Computed values

When Cl on O's site next to Li on Ga's site in beta-Ga2O3 (C2/m) (charge 0, spin 1/2, on the Ga site with 4 O at a mean 1.84 Å and the O site with 3 Ga at a mean 1.91 Å, about C1 symmetry, nucleus: O with 1 Li at 1.88 Å and 2 Ga at 1.89 to 2.00 Å, with the most spin) is calculated with DD-PBE0 on HSE06 geometries, the isotropic hyperfine parameter a for ¹⁷O is -61.0 MHz, the anisotropic ¹⁷O hyperfine coupling constant b (A∥ = a + 2b) is -125 MHz, the oxygen-17 quadrupole coupling constant (QCC) is -12.3 MHz and the ∫(ρ↑ − ρ↓) dV over the atom's Voronoi cell is 0.812 electrons.